| crystal | symmetry | case | theory | result |
|---|---|---|---|---|
| Rb2AgCrI6 | P-3m1 | spins ferromagnetic | DFT (PBEsol) | cell volume per atom 37.9 Å³/atom |
| tetragonal intermetallic Sc₄ZrAg | #123 | - | r2SCAN meta-GGA | E_f -0.06 eV/atom |